Computed values

Crystal  System  Theory  Remark  Result
polar Pca2_1 Hf0.5Zr0.5O2(111) slab between the (0001) faces of two ruthenium electrodes shorted together  single-domain ordered-alloy slab with 6 cation planes, hexagonal close-packed ruthenium strained to match it, abrupt contacts, P = 0 for cubic fluorite, fluorine excess of 1/2 per outermost cation at the top contact, P directed away from it  RPBE on r2SCAN+rVV10 geometries  the same calculation in HSE06 missed its lab check  φBn at the interface where P points from the electrode into the film 1.57 eV; n-type SBH (polarization into the interface) 1.84 eV; hole Schottky barrier height with polarization pointing away from the interface 2.58 eV; φBp at the interface where P points from the film into the electrode 2.31 eV
polar Pca2_1 Hf0.5Zr0.5O2(001) slab between the (110) faces of two nickel electrodes shorted together  8 cation layers, ordered cation arrangement, fcc nickel pseudomorphic to the film, single ferroelectric domain, abrupt junctions, P relative to centrosymmetric cubic fluorite  HSE06 band edges on the r2SCAN+rVV10 line-up  this method missed its lab check  φBn at the interface where P points from the electrode into the film 2.30 eV; n-type SBH (polarization into the interface) 2.88 eV; hole Schottky barrier height with polarization pointing away from the interface 3.48 eV; φBp at the interface where P points from the film into the electrode 2.90 eV
polar Pca2_1 Hf0.5Zr0.5O2(001) slab between the (110) faces of two tungsten electrodes shorted together  8 cation planes thick, ordered alloy, bcc W strained to fit the film, abrupt single-domain model, polarization counted from cubic fluorite, with 1/2 O removed and 1/2 N added for each outermost cation at its top interface, polarized away from the top interface  PBEsol on r2SCAN+rVV10 geometries  the same calculation in HSE06 missed its lab check  φBn at the interface where P points from the electrode into the film 1.43 eV; n-type SBH (polarization into the interface) 1.62 eV; hole Schottky barrier height with polarization pointing away from the interface 2.63 eV; φBp at the interface where P points from the film into the electrode 2.43 eV
shorted parallel-plate capacitor made of (0001)-oriented WZ AlN and (111)-oriented, niobium-terminated NbN electrodes  8 cation layers, mismatch taken up by straining the rock-salt NbN, abrupt interfaces, no domain walls  self-consistent HSE06 on r2SCAN+rVV10 geometries  the same calculation in HSE06 missed its lab check; an electrode reconstructed; a hybrid is unreliable in the metal  φBn at the interface where P points from the electrode into the film 3.00 eV; n-type SBH (polarization into the interface) 2.48 eV; hole Schottky barrier height with polarization pointing away from the interface 2.65 eV; φBp at the interface where P points from the film into the electrode 3.18 eV
a shorted capacitor of tetragonal (P4mm) PbZr0.5Ti0.5O3 (001) between Pt(001) electrodes  17 cation planes thick, ending in (Zr,Ti)O2, ordered alloy, fcc Pt strained to fit the film, abrupt single-domain model  spin-polarized r2SCAN+rVV10 on geometries relaxed without spin  the same calculation in HSE06 missed its lab check  φBn at the interface where P points from the electrode into the film 1.48 eV; n-type SBH (polarization into the interface) 1.06 eV; hole Schottky barrier height with polarization pointing away from the interface 1.33 eV; φBp at the interface where P points from the film into the electrode 1.74 eV
tetragonal P4mm PbTiO3(001) ferroelectric capacitor with V(001) electrodes under short-circuit boundary conditions  16 cation planes thick, ending in TiO2 below and PbO above, bcc V strained to fit the film, abrupt single-domain model, polarized toward the top interface  spin-polarized r2SCAN+rVV10 on geometries relaxed without spin  the same calculation in HSE06 missed its lab check; the electrode is strained by up to 7.9%; carriers spilled into the film in r2SCAN+rVV10, so barriers and fields reflect a pinned band edge, not the interface  φBn at the interface where P points from the electrode into the film -0.05 eV; n-type SBH (polarization into the interface) 0.05 eV; hole Schottky barrier height with polarization pointing away from the interface 2.12 eV; φBp at the interface where P points from the film into the electrode 2.02 eV
tetragonal P4mm BaTiO3(001) ferroelectric capacitor with Pd(001) electrodes under short-circuit boundary conditions  17 cation planes thick, ending in BaO, fcc Pd strained to fit the film, abrupt single-domain model  LDA on r2SCAN+rVV10 geometries  the same calculation in HSE06 missed its lab check  φBn at the interface where P points from the electrode into the film 1.00 eV; n-type SBH (polarization into the interface) 0.72 eV; hole Schottky barrier height with polarization pointing away from the interface 0.77 eV; φBp at the interface where P points from the film into the electrode 1.05 eV
a shorted capacitor of wurtzite AlN (0001) between Mo(110) electrodes  8 cation planes thick, bcc Mo strained to fit the film, abrupt single-domain model  r2SCAN+rVV10  the same calculation in HSE06 missed its lab check  φBn at the interface where P points from the electrode into the film 2.28 eV; n-type SBH (polarization into the interface) 2.92 eV; hole Schottky barrier height with polarization pointing away from the interface 2.66 eV; φBp at the interface where P points from the film into the electrode 2.03 eV
shorted parallel-plate capacitor made of (0001)-oriented WZ Al0.67Sc0.33N and (111)-oriented, titanium-terminated TiN electrodes  8 cation planes thick, ordered alloy with zigzag chains of the rarer cation, rock-salt TiN strained to fit the film, single domain, with 1/3 N added for each outermost cation at its top interface, polarized toward the top interface  TASK on r2SCAN+rVV10 geometries  the same calculation in HSE06 missed its lab check; the electrode is strained by up to 5.6%  φBn at the interface where P points from the electrode into the film 0.91 eV; n-type SBH (polarization into the interface) 1.99 eV; hole Schottky barrier height with polarization pointing away from the interface 3.10 eV; φBp at the interface where P points from the film into the electrode 2.02 eV
short-circuited Mo(110)/wurtzite Al0.75Sc0.25N(0001)/Mo(110) capacitor  8 cation layers thick, ordered alloy with zigzag minority-cation chains, bcc Mo strained to match the film, abrupt interfaces, single domain  RPBE on r2SCAN+rVV10 geometries  the same calculation in HSE06 missed its lab check; the electrode is strained by up to 6.3%  φBn at the interface where P points from the electrode into the film 1.28 eV; n-type SBH (polarization into the interface) 2.03 eV; hole Schottky barrier height with polarization pointing away from the interface 2.53 eV; φBp at the interface where P points from the film into the electrode 1.78 eV
shorted parallel-plate capacitor made of (0001)-oriented WZ ZnO and (111)-oriented, niobium-terminated NbN electrodes  film: 8 cation layers, single domain, electrodes: rock-salt NbN strained to film  LDA on r2SCAN+rVV10 geometries  the same calculation in HSE06 missed its lab check; an interface reacted; carriers spilled into the film in r2SCAN+rVV10, so barriers and fields reflect a pinned band edge, not the interface  φBn at the interface where P points from the electrode into the film -1.02 eV; n-type SBH (polarization into the interface) -0.31 eV; hole Schottky barrier height with polarization pointing away from the interface 1.78 eV; φBp at the interface where P points from the film into the electrode 1.06 eV
a shorted capacitor of polar (Pca21) Hf0.5Zr0.5O2 (001) between Mo(110) electrodes  8 cation planes thick, ordered alloy, bcc Mo strained to fit the film, abrupt single-domain model, polarization counted from cubic fluorite, with 1 O removed for each outermost cation at its top interface, polarized away from the top interface  PBEsol on r2SCAN+rVV10 geometries  the same calculation in HSE06 missed its lab check  φBn at the interface where P points from the electrode into the film 1.16 eV; n-type SBH (polarization into the interface) 1.30 eV; hole Schottky barrier height with polarization pointing away from the interface 2.88 eV; φBp at the interface where P points from the film into the electrode 2.74 eV
tetragonal (P4mm) BaTiO3(001) sandwiched between SrO-terminated SrRuO3(001) electrodes under short-circuit conditions  17 cation planes thick, ending in TiO2, cubic perovskite SrRuO3 strained to fit the film, abrupt single-domain model, with Hf in place of all the outermost cations at its top interface, polarized away from the top interface  RPBE on r2SCAN+rVV10 geometries  the same calculation in HSE06 missed its lab check; a band edge may be pinned at the Fermi level  φBn at the interface where P points from the electrode into the film 0.81 eV; n-type SBH (polarization into the interface) 0.19 eV; hole Schottky barrier height with polarization pointing away from the interface 1.09 eV; φBp at the interface where P points from the film into the electrode 1.70 eV
shorted Ga0.67Sc0.33N thin-film capacitor (wurtzite structure, (0001) orientation) with MoN(0001) electrodes terminated by nitrogen  8 cation layers thick, ordered alloy with zigzag minority-cation chains, NiAs-type MoN strained to match the film, abrupt interfaces, single domain  PBEsol with a finer k-mesh on r2SCAN+rVV10 geometries  the same calculation in HSE06 missed its lab check; an electrode reconstructed  φBn at the interface where P points from the electrode into the film 2.50 eV; n-type SBH (polarization into the interface) 2.29 eV; hole Schottky barrier height with polarization pointing away from the interface 0.53 eV; φBp at the interface where P points from the film into the electrode 0.73 eV
tetragonal P4mm BaTiO3(001) ferroelectric capacitor with Cr(001) electrodes under short-circuit boundary conditions  16 cation planes thick, ending in TiO2 below and BaO above, bcc Cr strained to fit the film, single domain, polarized away from the top interface, reached by spontaneous reversal from the opposite polarity  HSE06 band edges on the r2SCAN+rVV10 line-up  this method missed its lab check; carriers spilled into the film in r2SCAN+rVV10, so barriers and fields reflect a pinned band edge, not the interface  φBn at the interface where P points from the electrode into the film -0.10 eV; n-type SBH (polarization into the interface) 0.42 eV; hole Schottky barrier height with polarization pointing away from the interface 3.44 eV; φBp at the interface where P points from the film into the electrode 2.92 eV
short-circuited LaNiO3(001)/Hf0.5Zr0.5O2(001)/LaNiO3(001) capacitor with a polar Pca2_1 film and NiO2-terminated electrodes  8 cation planes thick, ordered alloy, cubic perovskite LaNiO3 strained to fit the film, abrupt single-domain model, polarization counted from cubic fluorite  spin-polarized r2SCAN+rVV10 on geometries relaxed without spin  the same calculation in HSE06 missed its lab check; the electrode is strained by up to 6.2%; an electrode reconstructed; a band edge is near the Fermi level in r2SCAN+rVV10, so carriers may spill into the film  φBn at the interface where P points from the electrode into the film 4.60 eV; n-type SBH (polarization into the interface) 4.25 eV; hole Schottky barrier height with polarization pointing away from the interface 0.01 eV; φBp at the interface where P points from the film into the electrode 0.36 eV
short-circuited Ag(110)/wurtzite AlN(0001)/Ag(110) capacitor  8-cation-layer film, fcc Ag electrodes strained to the film's lattice, monodomain, sharp interfaces  HSE06 band edges on the r2SCAN+rVV10 line-up  this method missed its lab check; the electrode is strained by up to 7.0%; an electrode reconstructed  φBn at the interface where P points from the electrode into the film 4.06 eV; n-type SBH (polarization into the interface) 2.65 eV; hole Schottky barrier height with polarization pointing away from the interface 1.57 eV; φBp at the interface where P points from the film into the electrode 2.98 eV
a shorted capacitor of wurtzite GaN (0001) between Ta-ended TaN(111) electrodes  8 cation planes thick, rock-salt TaN strained to fit the film, single domain  r2SCAN+rVV10  the same calculation in HSE06 missed its lab check; an interface reacted; a band edge is near the Fermi level in r2SCAN+rVV10, so carriers may spill into the film; in GaN, electron barriers came out too high and hole barriers too low  φBn at the interface where P points from the electrode into the film 0.54 eV; n-type SBH (polarization into the interface) 0.11 eV; hole Schottky barrier height with polarization pointing away from the interface 1.80 eV; φBp at the interface where P points from the film into the electrode 2.23 eV
tetragonal P4mm PbTiO3(001) ferroelectric capacitor with Pt(001) electrodes under short-circuit boundary conditions  17 cation planes thick, ending in PbO, fcc Pt strained to fit the film, single domain, with Ba in place of all the outermost cations at its top interface, polarized away from the top interface  RPBE on r2SCAN+rVV10 geometries  the same calculation in HSE06 missed its lab check; an interface reacted  φBn at the interface where P points from the electrode into the film 1.34 eV; n-type SBH (polarization into the interface) 0.77 eV; hole Schottky barrier height with polarization pointing away from the interface 0.43 eV; φBp at the interface where P points from the film into the electrode 0.99 eV
a shorted capacitor of wurtzite AlN (0001) between Al(111) electrodes  10 cation planes thick, fcc Al strained to fit the film, abrupt single-domain model  LDA on r2SCAN+rVV10 geometries  the same calculation in HSE06 missed its lab check; an electrode reconstructed  φBn at the interface where P points from the electrode into the film 1.90 eV; n-type SBH (polarization into the interface) 1.95 eV; hole Schottky barrier height with polarization pointing away from the interface 2.42 eV; φBp at the interface where P points from the film into the electrode 2.37 eV
metal–ferroelectric–metal stack (P4mm KNbO3 (001) film, TiN (001) electrodes, short-circuited)  17 cation planes thick, ending in KO, rock-salt TiN strained to fit the film, abrupt single-domain model, polarity named as it started  r2SCAN+rVV10  the same calculation in HSE06 missed its lab check; the electrode is strained by up to 6.0%; the film lost most of its polarization as it relaxed; carriers spilled into the film in r2SCAN+rVV10, so barriers and fields reflect a pinned band edge, not the interface; rough, as the potential in the film isn't linear  φBn at the interface where P points from the electrode into the film -0.49 eV; n-type SBH (polarization into the interface) -0.47 eV; hole Schottky barrier height with polarization pointing away from the interface 2.43 eV; φBp at the interface where P points from the film into the electrode 2.41 eV
short-circuited Ir(111)/wurtzite GaN(0001)/Ir(111) capacitor  8-cation-layer film, fcc Ir electrodes strained to the film's lattice, monodomain, sharp interfaces  HSE06 band edges on the r2SCAN+rVV10 line-up  this method missed its lab check; in GaN, electron barriers came out too high and hole barriers too low  φBn at the interface where P points from the electrode into the film 1.46 eV; n-type SBH (polarization into the interface) 2.02 eV; hole Schottky barrier height with polarization pointing away from the interface 1.79 eV; φBp at the interface where P points from the film into the electrode 1.23 eV
shorted capacitor of monoclinic (P21/c) Hf0.5Zr0.5O2 (001) between Si-ended CoSi2(001) electrodes  8 cation planes thick, ordered alloy, clamped to the polar phase's lattice, twofold axis a along the polar phase's long axis, fluorite-type CoSi2 strained to fit the film, abrupt single-domain model  HSE06 band edges on the r2SCAN+rVV10 line-up  this method missed its lab check; the electrode is strained by up to 5.1%  mean of the top- and bottom-electrode barrier heights for electrons 1.15 eV; ΦBp (mean of top and bottom interfaces) 4.31 eV
short-circuited Zr(0001)/wurtzite Al0.67Sc0.33N(0001)/Zr(0001) capacitor  8 cation layers thick, ordered alloy with zigzag minority-cation chains, hcp Zr strained to match the film, single domain  HSE06 band edges on the r2SCAN+rVV10 line-up  this method missed its lab check; an interface reacted  φBn at the interface where P points from the electrode into the film 0.65 eV; n-type SBH (polarization into the interface) 0.68 eV; hole Schottky barrier height with polarization pointing away from the interface 3.50 eV; φBp at the interface where P points from the film into the electrode 3.47 eV
tetragonal (P4mm) KNbO3(001) sandwiched between SrO-terminated SrVO3(001) electrodes under short-circuit conditions  abrupt interfaces, cubic-phase perovskite SrVO3 strained to match a single-domain, NbO2-terminated film of 17 cation planes  r2SCAN+rVV10  the same calculation in HSE06 missed its lab check; sensitive to the k-mesh; carriers spilled into the film in r2SCAN+rVV10, so barriers and fields reflect a pinned band edge, not the interface  φBn at the interface where P points from the electrode into the film -0.26 eV; n-type SBH (polarization into the interface) -0.37 eV; hole Schottky barrier height with polarization pointing away from the interface 2.23 eV; φBp at the interface where P points from the film into the electrode 2.34 eV
shorted AlN thin-film capacitor (wurtzite structure, (0001) orientation) with ZrB2(0001) electrodes terminated by boron  film thickness 8 cation planes, AlB2-structured ZrB2 strained in-plane to match the film, atomically sharp interfaces, single-domain state  PBEsol with a finer k-mesh on r2SCAN+rVV10 geometries  the same calculation in HSE06 missed its lab check  φBn at the interface where P points from the electrode into the film 1.71 eV; n-type SBH (polarization into the interface) 3.10 eV; hole Schottky barrier height with polarization pointing away from the interface 2.55 eV; φBp at the interface where P points from the film into the electrode 1.17 eV
short-circuited Al(111)/wurtzite Al0.67Sc0.33N(0001)/Al(111) capacitor  8 cation monolayers, chemically ordered with zigzag rows of the minor cation, single-domain state, abrupt contacts to fcc Al strained onto the film  RPBE on r2SCAN+rVV10 geometries  the same calculation in HSE06 missed its lab check; an electrode reconstructed  φBn at the interface where P points from the electrode into the film 0.85 eV; n-type SBH (polarization into the interface) 0.99 eV; hole Schottky barrier height with polarization pointing away from the interface 2.16 eV; φBp at the interface where P points from the film into the electrode 2.02 eV
tetragonal P4mm BaTiO3(001) ferroelectric capacitor with Pt(001) electrodes under short-circuit boundary conditions  21 cation planes thick, ending in TiO2, fcc Pt strained to fit the film, abrupt single-domain model  r2SCAN+rVV10  the same calculation in HSE06 missed its lab check; carriers spilled into the film in r2SCAN+rVV10, so barriers and fields reflect a pinned band edge, not the interface  φBn at the interface where P points from the electrode into the film 0.35 eV; n-type SBH (polarization into the interface) -0.26 eV; hole Schottky barrier height with polarization pointing away from the interface 1.86 eV; φBp at the interface where P points from the film into the electrode 2.47 eV
a shorted capacitor of wurtzite Al0.67Sc0.33N (0001) between Pt(111) electrodes  8 cation planes thick, ordered alloy with zigzag chains of the rarer cation, fcc Pt strained to fit the film, abrupt single-domain model, with 1/3 N removed for each outermost cation at its top interface, polarized toward the top interface  r2SCAN+rVV10  the same calculation in HSE06 missed its lab check  φBn at the interface where P points from the electrode into the film 1.65 eV; n-type SBH (polarization into the interface) 0.32 eV; hole Schottky barrier height with polarization pointing away from the interface 1.29 eV; φBp at the interface where P points from the film into the electrode 2.62 eV
a shorted capacitor of wurtzite AlN (0001) between O-ended IrO2(100) electrodes  8 cation planes thick, rutile IrO2 strained to fit the film, single domain  PBEsol on r2SCAN+rVV10 geometries  the same calculation in HSE06 missed its lab check; an electrode reconstructed; an interface reacted  φBn at the interface where P points from the electrode into the film 2.99 eV; n-type SBH (polarization into the interface) 2.76 eV; hole Schottky barrier height with polarization pointing away from the interface 1.22 eV; φBp at the interface where P points from the film into the electrode 1.45 eV